Simulation summary

- ThRe₂Si₂C (space group P4/mmm): r2SCAN total magnetic moment per atom 0.00 μ_B/atom